{"formula": "In2Al2PSb3", "sg": "Pm", "case": "neutral Sb vacancy (site 1 of 3), 32-atom cell, from the pure elements", "xc": "DFT-LDA", "remark": "doubtful: it includes the strain energy of another functional's geometry", "defect formation energy [eV]": 1.63}
{"formula": "NbNiAl2", "sg": "I-4m2", "case": "Cd substituting for Al (site 2 of 2), 25% Cd", "xc": "PBEsol+DMFT", "largest screened d-shell local moment in the paramagnetic phase [Bohr magnetons]": 0.166, "max. d-shell μ_inst [Bohr magnetons]": 1.774}